Formula; Space group; Case; Method; Remark; Result
monoclinic Au4Ti; C2/m; -; WC; doubtful: the average over energy may be far from the value at the Fermi level itself, and can even change the other way; DOS within ~0.4 eV of E_F 0.729 states/eV per atom
Ba2CuH6; I4/mmm; -; OFR2; -; DOS within ~0.4 eV of E_F 0.136 states/eV per atom
orthorhombic Au2Mg3Zn2; Cmmm; neutral gold antisite on the zinc site, 28-atom cell; r²SCAN; doubtful; DOS within ~0.4 eV of E_F 0.255 states/eV per atom
Sr2Au3Ga; Pmm2; -; LDA; -; DOS within ~0.4 eV of E_F 0.508 states/eV per atom
tetragonal BiLa4Te7; P-4m2; neutral lanthanum vacancy (next to 9 Te), 24-atom cell; HSE06; -; DOS within ~0.4 eV of E_F 0.323 states/eV per atom
Sr2MgZn; P4/mmm; Li substituting for Zn, 10% Li; HSE06; -; DOS within ~0.4 eV of E_F 0.716 states/eV per atom
monoclinic Al6CuRu3; C2; -; r²SCAN; -; DOS within ~0.4 eV of E_F 0.325 states/eV per atom
tetragonal AlGaPt2Sr; I-4m2; copper substituting for platinum, 1 in 10; TM; -; DOS within ~0.4 eV of E_F 0.469 states/eV per atom
Sr3MgAg8; Cm; neutral Mg-on-Sr antisite (next to 12 Ag, 3 Mg and 1 Sr), 36-atom cell; r²SCAN; -; DOS within ~0.4 eV of E_F 0.449 states/eV per atom
monoclinic Pt3Se6SnTe6Zr2; Cm; -; rVV10; -; "DOS within ~0.4 eV of E_F 0.302 states/eV per atom; energy of mixing ΔE_mix (reference states: ZrPt2Se3Te3 and ZrSn2Se3Te3, both in space group P3m1) -18.48 meV atom⁻¹"
tetragonal CoGaSc2; P4/mmm; neutral scandium antisite on the cobalt site, 32-atom cell; r²SCAN; -; "DOS within ~0.4 eV of E_F 0.532 states/eV per atom; spin polarization near E_F 11.85 %; total magnetic moment per cell 5.045 μB; highest spin moment of any atom 1.503 μB"
orthorhombic AlPdPt2; Fmmm; neutral palladium antisite on the platinum site (12-fold site), 32-atom cell; r2SCAN+rVV10+SOC; -; DOS within ~0.4 eV of E_F 0.537 states/eV per atom
tetragonal FeMn5Ni4; P4/m; neutral iron antisite on the manganese site (8-fold site), 30-atom cell; r²SCAN; doubtful: the cells may differ in a second way, such as a distortion that only some of them made, so their differences needn't come from the stated change; "DOS within ~0.4 eV of E_F 0.484 states/eV per atom; spin polarization near E_F -34.07 %"
AlB2-type B2Ta; P6/mmm; gold substituting for tantalum, 1 in 24; PBEsol; -; DOS within ~0.4 eV of E_F 0.301 states/eV per atom
monoclinic AsGa4N3; Pm; -; r²SCAN; -; DOS within ~0.4 eV of E_F 0.041 states/eV per atom
cubic AgAu3GeSb3; Pm-3m; -; rMS-RPBEl; -; DOS within ~0.4 eV of E_F 0.462 states/eV per atom